DFT results

With r²SCAN molecular dynamics, we obtain for the recoil ejection of RuCl from the surface of ruthenium (0001) (clean starting surface, added chlorine coverage 7.9 nm⁻²) (kick along the outward normal to the group fragment of 1 Ru and 1 Cl as a whole with ligands that it shared with its neighbours, which has 9 Ru-Ru, 2 Ru-Cl and 2 Cl-Ru bonds to the surface and whose Ru lies 2.09 Å below the highest atom, 0.76 nm² cell at 0 K, one trajectory after a recoil of 10.08 eV) a rise of the fragment of 1 Ru and 1 Cl (at 14.89 fs) of 0.55 Å, a rise of the fragment of 1 Ru and 1 Cl (at 29.95 fs) of 1.06 Å, a rise of the fragment of 1 Ru and 1 Cl (at 46.34 fs) of 1.56 Å, a rise of the fragment of 1 Ru and 1 Cl (at 64.26 fs) of 2.05 Å, a rise of the fragment of 1 Ru and 1 Cl (at 82.29 fs) of 2.50 Å and a rise of the fragment of 1 Ru and 1 Cl (at 105.19 fs) of 3.03 Å.